## Pb2Sn2Se2STe (space group Amm2)
r2SCAN+rVV10 results
calculated bandgap energy: 0.4 eV